We ran r²SCAN+rVV10 on GaC (P3̄m1, No. 164) and found that its net magnetic moment is 0.00 μB/atom.

We ran r²SCAN on Ba3Ca4Gd3Lu3NiTe12 (R3) (remark: the magnetic order is undecided) and found that its net magnetic moment is 0.27 μB/atom.

We ran r²SCAN on Sc₂Zr₂Ta₇C₉ (P1̄, No. 2) and found that its net magnetic moment is 0.00 μB/atom.

When BaFe₄O₇ (Pmmn, No. 59) is calculated with r²SCAN+U, the net magnetic moment is 0.00 μB/atom.

We ran r²SCAN+rVV10 on BeAl₂Sn₂N₄ (P3m1, No. 156) and found that its net magnetic moment is 0.00 μB/atom.

We ran r²SCAN on BaSrPb₂Cd₄O₈ (I4/mmm, No. 139) and found that its net magnetic moment is 0.00 μB/atom.

When YZn₂MoO₆ (P4₂/n, No. 86) is calculated with r²SCAN (remark: the magnetic order is undecided), the net magnetic moment is 0.10 μB/atom.

We ran r²SCAN+U on Na2Ni2(SO4)3 (C2/c) and found that its net magnetic moment is 0.00 μB/atom.

When MnSeO4 (Cmcm) is calculated with r²SCAN+U+rVV10, the net magnetic moment is 0.00 μB/atom.

We ran r²SCAN on NbCoB (Pnma, No. 62) (remark: the magnetic order is undecided) and found that its net magnetic moment is 0.12 μB/atom.

We ran r²SCAN on TaMn₂SiC₂ (P6₃/mmc, No. 194) (remark: the magnetic order is undecided) and found that its net magnetic moment is 0.00 μB/atom.

We ran r²SCAN+rVV10 on MnScCrTe₄ (Imma, No. 74) and found that its net magnetic moment is 1.14 μB/atom.

We ran r²SCAN+rVV10 on ScMg₃TiSb₄ (P2₁/m, No. 11) and found that its net magnetic moment is 0.00 μB/atom.

When Li5Cu3Mn4O12 (C2/m) is calculated with r²SCAN+U, the net magnetic moment is 0.00 μB/atom.

When LiV₄TlC₄₂S₈ (P1, No. 1) is calculated with r²SCAN (remark: the magnetic order is undecided), the net magnetic moment is 0.10 μB/atom.

We ran r²SCAN+rVV10 on Ga₂TaTe₅ (P2₁/m, No. 11) (remark: the magnetic order is undecided) and found that its net magnetic moment is 0.03 μB/atom.

We ran r²SCAN on LiAl(CN₂)₂ (Pbcn, No. 60) and found that its net magnetic moment is 0.00 μB/atom.

When LaAgMgSe₃ (Amm2, No. 38) is calculated with r²SCAN+rVV10, the net magnetic moment is 0.00 μB/atom.

We ran r²SCAN+rVV10 on Mo₅NiP₂ (P4₂, No. 77) and found that its net magnetic moment is 0.00 μB/atom.

We ran r²SCAN on MgMn₂Pd₃ (Pmmm, No. 47) and found that its net magnetic moment is 0.00 μB/atom.

We ran r²SCAN+rVV10 on Zn₃ZrS₅ (P6₃/mmc, No. 194) and found that its net magnetic moment is 0.00 μB/atom.

When In₇Te (Fm3̄m, No. 225) is calculated with r²SCAN, the net magnetic moment is 0.00 μB/atom.

We ran HSE on Lu₂RuO₆ (P1̄, No. 2) and found that its net magnetic moment is 0.00 μB/atom.

When TcFeCo₂ (Cmcm, No. 63) is calculated with GGA-PBEsol, the net magnetic moment is 0.00 μB/atom.